Computed values

r²SCAN gives a Zn atom (bonded to 4 O; 3.72 Å from the defect) at an O vacancy (charge 0; the missing O was bonded to 1 Ga and 2 Zn; nearest metals Zn at 1.6 Å, Zn at 1.6 Å, Ga at 2.4 Å, Zn at 2.7 Å and Zn at 2.8 Å) in amorphous Ga-Zn-O with Ga:Zn = 1:5 (remark: not checked against measurements; a learned potential made the glass; with the core hole its sign may differ) an initial-state zinc 1s core-electron binding energy minus its mean value in the film without defects of -0.04 eV and a Zn 1s binding energy shift without final-state effects, relative to the same atom in the absence of the defect of -0.07 eV.